Formula & Space group & Case & Theory & Result & lab value \\
\hline
Ti3AlC & Pm-3m & Hf substituting for Ti, 1 in 24 & PBEsol & unit-cell parameter a 4.155 Å; avg. dopant–NN distance (2 neighbors) 2.156 Å; volumetric strain based on volume per atom 0.987 % & - \\
Si12CN15 & Pm, No. 6 & - & PBEsol & unit-cell parameter a 7.626 Å; b-axis lattice constant 5.859 Å; cell parameter along the c axis 7.658 Å & - \\
WSeTe & R3m, No. 160 & - & PBE+D3(BJ) & unit-cell parameter a 3.395 Å; cell parameter along the c axis 19.90 Å; density 9.793 g cm⁻³; ⟨dNN⟩ 2.603 Å; mean spacing of neighbouring layers 6.633 Å & - \\
Mn3GaN & Pm-3m, No. 221 & - & LDA & unit-cell parameter a 3.689 Å; density 8.221 g cm⁻³; ⟨dNN⟩ 1.997 Å; average distance from Ga to its 12 nearest neighbors 2.608 Å & a = 3.885 Å (cubic, 298 K) \\